## Ce-substituted cubic SrTiO3 (Pm-3m) ([Ce] = 2.1×10²¹ cm⁻³, 12.5% of Ti sites), periodic array of neutral dopants, at the undoped r2SCAN lattice, no spin-orbit coupling
r2SCAN results
remark: the same calculation in HSE06 missed its lab check; forms that distort the whole host were lower; other states lie between the host-like edges
theoretical change in the band gap on doping (between the host-like band edges): 0.164 eV